clean Si₀.₅Ge₀.₅(100)-p(2×2) with buckled dimers, reaction Ge2H6 → GeH2(GeH3)* + H*, 1.22 nm² supercell / r2SCAN+rVV10 (remark: one random arrangement of the alloy) / length of the new Ge-Ge bond in the product: 2.43 Å / length of the new H-Si bond in the product: 1.50 Å